Within r2SCAN meta-GGA, orthorhombic Tl2CoF5 [Cmcm] is found to have a highest spin magnetic moment among all atomic sites of 3.180 μ_B.
monoclinic HfZrTaN3 [P21/m] was studied in revPBE, where its calculated band-gap energy equals 0.00 eV.